{"formula": "Ge3Sn", "sg": "P-4m2", "case": "-2% biaxial strain in the (100) plane", "xc": "DFT (PBEsol)", "density of states within about 0.2 eV of the Fermi energy [states/eV per atom]": 0.067}
{"formula": "hexagonal PdNi3In2", "sg": "P-6m2, hexagonal", "xc": "r2SCAN meta-GGA", "density of states within about 0.2 eV of the Fermi energy [states/eV per atom]": 0.782}
{"formula": "orthorhombic LiLaGeP2", "sg": "Pmmm, orthorhombic", "xc": "SCAN", "remark": "doubtful", "density of states within about 0.2 eV of the Fermi energy [states/eV per atom]": 0.273}
{"formula": "tetragonal Sr2HfRuO6", "sg": "I4/m, tetragonal", "xc": "r2SCAN meta-GGA", "density of states within about 0.2 eV of the Fermi energy [states/eV per atom]": 0.267, "near-E_F spin polarization [%]": -100, "maximum local spin moment [μB]": 1.447}
{"formula": "Cd3SSe2", "sg": "P-3m1", "xc": "DFT (PBE)", "remark": "doubtful", "density of states within about 0.2 eV of the Fermi energy [states/eV per atom]": 0.122}
{"formula": "Co2Pd2Mn", "sg": "R3m", "case": "+2.4% biaxial strain in the (0001) plane", "xc": "LAK", "density of states within about 0.2 eV of the Fermi energy [states/eV per atom]": 0.563, "near-E_F spin polarization [%]": -54.86, "maximum local spin moment [μB]": 3.783}
{"formula": "SnSeTe", "case": "ultrathin sheet", "xc": "DFT (PBEsol)", "density of states within about 0.2 eV of the Fermi energy [states/eV per atom]": 0.665}
{"formula": "trigonal ordered Si1.5Sn0.5C", "sg": "P3m1, trigonal", "case": "6 GPa", "xc": "rev-vdW-DF2", "density of states within about 0.2 eV of the Fermi energy [states/eV per atom]": 0.279}
{"formula": "rhombohedral ScLaBiTiO6", "sg": "R3, rhombohedral", "xc": "DFT (PBEsol)", "density of states within about 0.2 eV of the Fermi energy [states/eV per atom]": 0.308}
{"formula": "trigonal ReMoS2Te2", "sg": "P3m1, trigonal", "case": "+2% equibiaxial strain in (0001)", "xc": "PBE+D3(BJ)", "density of states within about 0.2 eV of the Fermi energy [states/eV per atom]": 0.503, "strain-induced change in total energy [meV/atom]": 7.340, "average in-plane stress (σ_xx + σ_yy)/2 (tensile > 0) [GPa]": 2.995}
{"formula": "Ba2NbSnO6", "sg": "P4/mmm", "xc": "DFT (PBEsol)", "remark": "doubtful", "density of states within about 0.2 eV of the Fermi energy [states/eV per atom]": 0.243}
{"formula": "orthorhombic TiTaSiGe", "sg": "Pmmm, orthorhombic", "case": "(001)-plane biaxial strain: +2%, cell clamped out of plane", "xc": "DFT (PBE)", "density of states within about 0.2 eV of the Fermi energy [states/eV per atom]": 0.507, "strain-induced change in total energy [meV/atom]": 11.26, "average in-plane stress (σ_xx + σ_yy)/2 (tensile > 0) [GPa]": 5.506}
{"formula": "NbCrN", "sg": "P4/nmm", "xc": "LAK", "density of states within about 0.2 eV of the Fermi energy [states/eV per atom]": 0.371}
{"formula": "orthorhombic CuGaSn2O6", "sg": "Pmm2, orthorhombic", "xc": "DFT-LDA", "density of states within about 0.2 eV of the Fermi energy [states/eV per atom]": 0.179, "maximum local spin moment [μB]": 0.001, "near-E_F spin polarization [%]": -39.79}
{"formula": "orthorhombic Bi2RuFeO6", "sg": "Pmm2, orthorhombic", "case": "(100)-plane biaxial strain: +1%, cell clamped out of plane", "xc": "rev-vdW-DF2", "remark": "doubtful", "density of states within about 0.2 eV of the Fermi energy [states/eV per atom]": 0.383, "near-E_F spin polarization [%]": -61.97, "maximum local spin moment [μB]": 3.523, "strain-induced change in total energy [meV/atom]": 1.116, "average in-plane stress (σ_xx + σ_yy)/2 (tensile > 0) [GPa]": 1.705}
{"formula": "orthorhombic ordered Hf0.2Zr0.8N", "sg": "Immm, orthorhombic", "xc": "DFT (PBEsol)", "density of states within about 0.2 eV of the Fermi energy [states/eV per atom]": 0.302}
{"formula": "orthorhombic Hf2AlN3", "sg": "Immm, orthorhombic", "case": "12 GPa", "xc": "revTPSS", "density of states within about 0.2 eV of the Fermi energy [states/eV per atom]": 0.213}
{"formula": "trigonal Pb3C5", "sg": "P3m1, trigonal", "xc": "DFT (PBEsol)", "density of states within about 0.2 eV of the Fermi energy [states/eV per atom]": 0.304}
{"formula": "monoclinic CoPtNi2Si4", "sg": "Pm, monoclinic", "case": "under uniaxial strain of +1.6% in the [100] direction, other dimensions fixed", "xc": "optB88-vdW", "density of states within about 0.2 eV of the Fermi energy [states/eV per atom]": 0.287}
{"formula": "rhombohedral Zr2Ta3N5", "sg": "R-3m, rhombohedral", "case": "20 GPa", "xc": "DFT-LDA", "density of states within about 0.2 eV of the Fermi energy [states/eV per atom]": 0.366}
{"formula": "orthorhombic Al2B2N3Sb", "sg": "Amm2, orthorhombic", "case": "6 GPa", "xc": "DFT (PBEsol)", "density of states within about 0.2 eV of the Fermi energy [states/eV per atom]": 0.162}
{"formula": "monoclinic Pt3PdSi4", "sg": "Pm, monoclinic", "case": "+3.6% equibiaxial strain in (100)", "xc": "r2SCAN meta-GGA", "density of states within about 0.2 eV of the Fermi energy [states/eV per atom]": 0.267}
{"formula": "monoclinic PtPdAuCd", "sg": "P2/m, monoclinic", "case": "+3% equibiaxial strain in (001)", "xc": "DFT (PBEsol)", "density of states within about 0.2 eV of the Fermi energy [states/eV per atom]": 0.527, "⟨v_F⟩ [10⁵ m/s]": 5.590, "strain-induced change in total energy [meV/atom]": 22.71, "average in-plane stress (σ_xx + σ_yy)/2 (tensile > 0) [GPa]": 6.964}
{"formula": "AgFeOS", "sg": "R3m", "xc": "DFT (PBE)", "density of states within about 0.2 eV of the Fermi energy [states/eV per atom]": 0.638, "⟨v_F⟩ [10⁵ m/s]": 2.511, "near-E_F spin polarization [%]": -41.89, "maximum local spin moment [μB]": 2.354}